compound  space group  method  compression modulus [GPa]
TlCoRhO4  Pnma  DFT (r2SCAN)  61